Simulation summary

Sb in place of one Ta atom 0.6 Å below the N-terminated ε-TaN(10-11) surface, Sb relaxes off the site; RPBE on rescaled rev-vdW-DF2 geometries (remark: the same calculation in rev-vdW-DF2 missed its lab check on pure metals; metastable, as a structure with a displaced host atom lies lower); ΔE_sub (Sb from SbH3(g) − 3/2 H2(g), Ta to Ta(s)): 0.45 eV